Within HISS+SOC, NbTe4 (space group P4/mcc) is found to have a calculated electronic band gap of 0.0 eV. As measured, it has a band gap of 0 eV (metallic, no gap).

Pt substituting for Ru (Pt_Ru) in NbRuCoAg (space group Pmmm) (25% Pt-doped) was studied in HSE06 hybrid DFT, where its density of states within about 0.4 eV of the Fermi energy equals 0.451 states/eV per atom, its spin polarisation of the electronic states near the Fermi level equals 19.50 %, its total magnetic moment per cell equals 6.074 μB and its largest local spin magnetic moment μ_spin equals 1.978 μB.

Pd substituting for Bi (Pd_Bi) (site 2 of 2) in SrBi2O4 (space group C2/m) (1-in-8 replacement) was studied in optPBE-vdW, where its total magnetic moment per cell equals 0.999 μB and its largest local spin magnetic moment μ_spin equals 0.401 μB.

Within r2SCAN+rVV10, the (001) surface of BiInO3 (space group Pnma) (11.2 Å film) is found to have a specific surface energy of 1.1 J/m^2.

Within HSE06 hybrid DFT, a (010) slab of Ag2GeSTe2 (space group Cmc21) (slab thickness = 10.9 Å) is found to have an ionization potential (IP) of 5.6 eV.

Within DFT (PBEsol), a (100) film of Rb2PBr5 (about 12 Å thick (on the ordered crystal's own axes), with I for the outermost Br) is found to have an electron affinity (EA) of 3.7 eV.

Within r2SCAN meta-GGA, the (11-20) surface of Y2PtTe (space group R3m) (12.4 Å film) is found to have a specific surface energy of 1.0 J/m^2.

A neutral C vacancy defect (Vac_C) in Y2CI2 (space group R-3m) (35-atom host supercell) was studied in rVV10 (remark: doubtful), where its total magnetic moment per cell equals 0.226 μB and its largest local spin magnetic moment μ_spin equals 0.009 μB.

Within rev-vdW-DF2, Hf2TiSiGe (space group Cm) (remark: doubtful: it includes the strain energy of another functional's geometry) is found to have an E_f of -0.6 eV/atom.

A neutral native Co interstitial (Co_i) in Zr6CoAs2 (space group P31m) (27-atom cell, chemical potentials of the pure elements) was studied in AM05 (remark: doubtful: it includes the strain energy of another functional's geometry), where its ΔEf equals 1.0 eV.

A neutral Mg vacancy defect (Vac_Mg) (8-fold site) in Mg3ZrPd4 (space group P4/mmm) (32-atom host supercell) was studied in mBEEF, where its density of states within about 0.4 eV of the Fermi energy equals 0.478 states/eV per atom.

A (110) slab of V4CrMn3 (space group P4/mmm) (slab thickness = 8.0 Å) was studied in HSE06 hybrid DFT, where its calculated electronic band gap equals 0.0 eV.

A (100) slab of BaAu2Ga2 (space group I4/mmm) (slab thickness = 9.1 Å) was studied in WC, where its density of states within about 0.2 eV of the Fermi energy equals 0.668 states/eV per atom.

Within vdW-DF-C09, a (100) slab of RuCoNiAl (thickness t ≈ 7 Å) is found to have a net spin moment of 0.6 μB/atom.

Ag substituting for Ca (Ag_Ca) in Ca3N2 (space group R-3c) (1-in-18 replacement) was studied in r2SCAN meta-GGA, where its a-axis length equals 6.148 angstrom, its unit cell dimension c equals 16.50 angstrom, its ⟨dNN⟩ (dopant site, 4-fold coordination) equals 2.613 angstrom and its relative change in volume per atom equals -0.755 %.

Neutral antisite As on the P sublattice (As_P) (site 2 of 2) in Ga7P2As5 (space group Cm) (28-atom cell, chemical potentials of the pure elements) was studied in DFT (PBEsol), where its ΔEf equals 0.2 eV.